Computed values

T-phase (P42/nmc) Hf0.5Zr0.5O2 (101) film with 6 layers of metal ions and vacuum on both sides, indices based on a 3.6 × 3.6 × 5.2 Å unit cell, layered Hf/Zr ordering, 2 adsorbed H2O per face, 45 Å² surface cell; r2SCAN+rVV10 (remark: not checked against measurements; sensitive to the arrangement of H; the k-mesh can miss a band edge); ionization energy of the surface with the higher vacuum level 7.05 eV; surface ionization potential on the side where the vacuum level lies lower 6.89 eV; EA (higher-vacuum-level surface) 2.23 eV; EA (lower-vacuum-level face) 2.07 eV; calculated energy band gap (counting any surface states) 4.82 eV
gaseous CH3CH2SSCH2CH2; ωB97M-V//ωB97X-D3(BJ) (remark: not checked against measurements); adiabatic IP (cation undergoes rearrangement) 6.20 eV
gas-phase reaction TaBr5 + H2 → TaHBr4 + HBr; transition-state theory on ωB97M(2)//PBE0-D3(BJ) (remark: not checked against measurements); decadic logarithm of the rate per molecule (s⁻¹) at T = 200 °C with 100 Pa of the co-reactant -8.4; decadic logarithm of the rate per molecule (s⁻¹) at T = 300 °C with 100 Pa of the co-reactant -6.3; decadic logarithm of the rate per molecule (s⁻¹) at T = 400 °C with 100 Pa of the co-reactant -4.8
breakdown of COH already adsorbed on Si/Ti-terminated Ti5Si3(0001) into OH* and adsorbed C; rev-vdW-DF2 (remark: not checked against measurements; the program warned about an electronic state); reaction energy with each species adsorbed separately -2.39 eV
amorphous indium gallium oxide with an atomic In:Ga ratio of 3:1, Ga atom (neighbours O at 1.81, 1.85 and 1.86 Å; H at 1.64 Å; nearest metal In at 3.07 Å; 1.63 Å from the defect) at an O vacancy holding one H (charge -1; as H on metal; the missing O was bonded to 3 In and 1 Ga; nearest metals Ga at 1.6 Å, In at 2.3 Å, In at 2.6 Å, In at 3.0 Å and In at 3.6 Å); LAK on r2SCAN geometries (remark: such values missed their lab check; a learned potential made the glass; it may ionize in a larger cell; metals trap two of the electrons, and in HSE06 such forms are almost never as stable as charge +1); quadrupole interaction constant C_Q of the ⁷¹Ga nucleus -10.7 MHz; electric-field-gradient (EFG) asymmetry η 0.65
N on Si's site with added H near the interface of Al2O3 on Si(001), 3.5 Å into the Si from interface 1, the upper (001) face of Si against Al2O3; r2SCAN (remark: one site in one model; the passivant doesn't stay bonded at the defect; not checked against measurements); passivation reaction energy referenced to molecular H2 (E_F at Si mid-gap, negative = exothermic) -0.72 eV
reaction Si2H6* + F* → SiH3SiH2* + HF* on Mo(110) precovered with 7.1 F per nm², periodic surface cell of 1.12 square nanometres; RPBE//rev-vdW-DF2 (remark: not checked against measurements; the layer rearranges into a higher form than its reference, and a lower one may exist; an adsorbate has partly split; an adsorbed state may be short-lived; it may split as it lands); reaction energy with each species adsorbed separately -0.11 eV
Si(111):H (1 H per top Si), etch step (*Si)GeH2F → *SiF + GeH2(g) (GeH2 leaving), lateral cell size: 1.15 nm²; r2SCAN+rVV10 (remark: this method missed its lab check on barriers; the products lie above the transition state; the saddle covers only part of the step); energy barrier 1.46 eV; ΔE_overall (maximum of later-state minus earlier-state energy, incl. desorption) 1.66 eV
Al5W in P6_322, no. 182, jump of one host Al atom into a neighboring Al vacancy, Al(6g) → equivalent site, jump length 2.79 Å, fractional displacement (0.33, 0.66, 0); r2SCAN (remark: not checked against measurements); migration barrier 0.63 eV
S on Mo's site in free-standing monolayer MoS2 (2H) under 2% biaxial tension; dielectric-dependent range-separated hybrid r2SCAN (remark: such values missed their lab check); (+/0) donor level above the valence band 0.31 eV; (+/0) donor level below the conduction band 1.93 eV; (+1/0) charge transition level relative to the vacuum level -6.20 eV; (0/−) acceptor level above the valence band 1.65 eV; (0/−) acceptor level below the conduction band 0.59 eV; (0/-1) charge transition level relative to the vacuum level -4.86 eV
Al(C2H5)3Cl* → Al(C2H5)3* + Cl* on Al/Ni-terminated NiAl(110); r2SCAN+rVV10//rev-vdW-DF2 (remark: this method puts whole depositions too far uphill); reaction energy with each species adsorbed separately -0.32 eV
ZnS in F-43m, no. 216, intrinsic stacking fault on (111), n-type, carrier concentration 2×10²⁰ cm⁻³; r2SCAN; expansion normal to the fault plane 0.019 Å
GaSb-I, Zn-for-Ga substitution, [defect] = 1×10²⁰ cm⁻³, q = -1, ignoring scattering from mobile carriers; r2SCAN + T-matrix and Boltzmann transport (remark: this method missed its lab check on dopants that give free carriers; the defect's scattering is probably a little low); average rate of phonon scattering by defects at 0.5 THz from bond-stiffness changes alone 0.0084 ns⁻¹; average rate of phonon scattering by defects at 1 THz from bond-stiffness changes alone 0.21 ns⁻¹; average rate of phonon scattering by defects at 1.5 THz from bond-stiffness changes alone 3.7 ns⁻¹; average rate of phonon scattering by defects at 2 THz from bond-stiffness changes alone 7.2 ns⁻¹; average rate of phonon scattering by defects at 3 THz from bond-stiffness changes alone 0.39 ns⁻¹
YHCl⁻ formation by electron attachment to gas-phase YHCl2 with loss of a neutral chlorine atom; PBE0-D3(BJ)//ωB97X-D3(BJ) (remark: not checked against measurements); minimum energy thermochemically required for the reaction at 0 K 4.25 eV
reaction Ti(CH3CH(CH3)O)4(g) + 2 Al(N(CH3)2)3(g) → TiAl2(s) + 4 CH3CHCH2(g) + 2 CH3NCH2(g) + 4 HCN(g) + 4 CO(g) + 13 H2(g); rev-vdW-DF2 (remark: this method missed its lab check, putting depositions too far uphill); electronic energy change of the reaction, ΔE 25.89 eV; reaction free energy ΔG(T = 200 °C, p_i = 1 bar for each gas) 5.79 eV; reaction free energy ΔG(T = 300 °C, p_i = 1 bar for each gas) 2.37 eV; reaction free energy ΔG(T = 400 °C, p_i = 1 bar for each gas) -1.06 eV
P–Cr pair (neutral atoms, isolated), lowest-lying state found, unrestricted orbitals; scalar-relativistic r2SCAN; total spin squared ⟨S²⟩ at an interatomic distance of 1.1 Å 3.90; total spin squared ⟨S²⟩ at an interatomic distance of 1.2 Å 3.79; total spin squared ⟨S²⟩ at an interatomic distance of 1.3 Å 3.78; total spin squared ⟨S²⟩ at an interatomic distance of 1.4 Å 3.80; total spin squared ⟨S²⟩ at an interatomic distance of 1.5 Å 3.83; total spin squared ⟨S²⟩ at an interatomic distance of 1.6 Å 3.90
beta-Si3N4 in P63/m, interstitial Ti, net spin 3 μB at charge +1 and 2 μB at charge 0; DD-r2SCAN (remark: one charge is never the lowest (negative U)); offset ΔQ of the potential energy curve minima for charge states +1 and 0 1.56 amu^½ Å; largest single-atom relaxation between charge states +1 and 0 0.18 Å
wurtzite Al0.75Sc0.25N doped with 8.33% Ga on the cation sites, film orientation (0001), +3% biaxial strain, Al32Sc12Ga4N48 simulation cell, one quasi-random structure; LDA (remark: not checked against measurements); c-axis longitudinal speed of sound under open-circuit conditions 8.33 km/s
Ru(PF3)3(ads) → Ru(PF3)2(ads) + PF3(ads) on Ru(0001); RPBE//rev-vdW-DF2 (remark: an earlier saddle may be higher); E_a from the adsorbed reactant 0.57 eV
gaseous LaCl3(OMe2), name: trichloro(dimethyl ether)lanthanum; ωB97M-V//ωB97X-D3(BJ); energy change of the cation on relaxation from the neutral geometry -1.20 eV
C on Cl's site in free-standing monolayer ZrNCl (β); dielectric-dependent range-separated hybrid r2SCAN (remark: such values missed their lab check); (2+/+) double donor level above the valence band 1.19 eV; (2+/+) double donor level below the conduction band 2.69 eV; (+2/+1) charge transition level relative to the vacuum level -6.78 eV; (+/0) donor level above the valence band 2.50 eV; (+/0) donor level below the conduction band 1.38 eV; (+1/0) charge transition level relative to the vacuum level -5.47 eV
gaseous IrOF3, name: trifluorooxoiridium; B2GP-PLYP-D3(BJ)//ωB97X-D3(BJ) (remark: not checked against measurements; a ground state's spin is unsure); electron affinity E(optimized neutral) − E(optimized anion) 3.80 eV; VDE of the anion 5.10 eV
Ta on Zr's site in free-standing monolayer 1T-ZrS2; HSE06 (remark: such sites, shapes and spins missed their lab check); total spin magnetisation (q = +1) 0.0 Bohr magnetons; d_NN(Ta–S), q = +1 2.45 Å; Ta Bader charge, charge state +1 2.32 e; total spin magnetisation (q = 0) 1 Bohr magnetons; d_NN(Ta–S), q = 0 2.48 Å; Ta Bader charge, charge state 0 2.17 e
MgO(100) (clean surface), surface Mg atom (bonded to 5 O, and to N of the adsorbate; 0.1 Å above the adsorbate-free surface's top heavy atom; one of 3 alike) beside intact adsorbed Zr(NEtMe)4, surface coverage 0.71 nm⁻²; r2SCAN+rVV10; shortest Mg–O bond 2.07 Å; maximum Mg–O bond length 2.20 Å; Mg–N bond length to the adsorbate 2.47 Å